Within PBEsol on HSE06 geometries, an O vacancy (charge +1; spin moment 1 μB; 4.6 Å into the amorphous SiO2 from the interface; nearest its centre are Si at 2.1 Å, O at 2.7 Å and O at 2.8 Å) in a stack of SiO2 on 4H-SiC(1-100) (remark: atoms' shifts narrowly missed their lab check; one small model of the interface; atoms move off their sites) is found to have an initial-state Si 2p binding energy shift due to the defect, for a single atom 2.1 Å from the defect centre of -0.45 eV, an initial-state O 1s binding energy shift due to the defect, for a single atom 2.7 Å from the defect centre of 0.30 eV, an initial-state O 1s binding energy shift due to the defect, for a single atom 2.8 Å from the defect centre of 0.28 eV, an initial-state O 1s binding energy shift due to the defect, for a single atom 3.0 Å from the defect centre of 0.30 eV, an initial-state O 1s binding energy shift due to the defect, for a single atom 3.1 Å from the defect centre of 0.83 eV and an initial-state O 1s binding energy shift due to the defect, for a single atom 3.3 Å from the defect centre of 0.02 eV.